The (010) facet of kotoite-type Co3(BO3)2 (O termination above a half layer of B, 2 O and 3 Co) was studied in r2SCAN+U, where its surface formation energy equals 1.30 J m⁻².
The (110) facet of cubic Ni2TiO4 [Fd-3m, #227] (a half layer of NiO2 termination above NiTiO2) was studied in r2SCAN+U, where its surface formation energy equals 1.70 J m⁻².